r²SCAN gives Cu6Hf2Y (space group P6/mmm, no. 191) a bare intraband plasma frequency ħω_p of 4.58 eV, a smallest principal Drude plasma energy ħω_p of 4.41 eV, an energy of the lowest plasmon mode of 13.75 eV, a plasmonic figure of merit −ε′/ε″ at 633 nm of 0.73, an opaque-surface solar absorptance α_sol of 33 % and a visible light transmittance of a 10 nm film of 30 %.
r²SCAN predicts that Au3Pd2Ba3 (space group Cmcm, no. 63) has a bare intraband plasma frequency ħω_p of 2.45 eV, a smallest principal Drude plasma energy ħω_p of 1.94 eV, an energy of the lowest plasmon mode of 8.08 eV, an opaque-surface solar absorptance α_sol of 54 %, a visible light transmittance of a 10 nm film of 43 % and a width of the photon-energy range with hyperbolic dispersion of 0.00 eV.
r²SCAN gives Sc2Co2In (space group Cmmm) a bare intraband plasma frequency ħω_p of 4.19 eV, a smallest principal Drude plasma energy ħω_p of 2.66 eV, an energy of the lowest plasmon mode of 13.36 eV, an opaque-surface solar absorptance α_sol of 45 %, a visible light transmittance of a 10 nm film of 25 % and a width of the photon-energy range with hyperbolic dispersion of 0.00 eV.
r²SCAN predicts that Nb14WSb (space group Cmmm) has a bare intraband plasma frequency ħω_p of 4.79 eV, a smallest principal Drude plasma energy ħω_p of 3.66 eV, an energy of the lowest plasmon mode of 21.35 eV, a plasmonic figure of merit −ε′/ε″ at 633 nm of 0.26, an opaque-surface solar absorptance α_sol of 33 % and a visible light transmittance of a 10 nm film of 20 %.
r²SCAN predicts that ZnRu2Ta (space group P4/mmm, no. 123) has a bare intraband plasma frequency ħω_p of 4.81 eV, a smallest principal Drude plasma energy ħω_p of 4.27 eV, an energy of the lowest plasmon mode of 17.36 eV, an opaque-surface solar absorptance α_sol of 46 %, a visible light transmittance of a 10 nm film of 16 % and a width of the photon-energy range with hyperbolic dispersion of 0.00 eV.
r²SCAN gives AuMn3N (space group Pm-3m, no. 221) a bare intraband plasma frequency ħω_p of 3.24 eV, an energy of the lowest plasmon mode of 10.27 eV, an opaque-surface solar absorptance α_sol of 54 %, a visible light transmittance of a 10 nm film of 28 % and an absorptive part ε_2 of the interband dielectric function averaged from 800 to 2500 nm of 14.
r²SCAN gives Rh2PtGa2 (space group P-3m1) a bare intraband plasma frequency ħω_p of 6.23 eV, a smallest principal Drude plasma energy ħω_p of 5.81 eV, an energy of the lowest plasmon mode of 19.85 eV, a plasmonic figure of merit −ε′/ε″ at 633 nm of 0.17, an opaque-surface solar absorptance α_sol of 38 % and a visible light transmittance of a 10 nm film of 26 %.
r2SCAN+rVV10 gives Bi2YLa (space group R-3m, no. 166) a bare intraband plasma frequency ħω_p of 1.63 eV, an energy of the lowest plasmon mode of 12.51 eV, an opaque-surface solar absorptance α_sol of 59 %, a visible light transmittance of a 10 nm film of 34 %, a width of the photon-energy range with hyperbolic dispersion of 0.00 eV and an absorptive part ε_2 of the interband dielectric function averaged from 800 to 2500 nm of 10.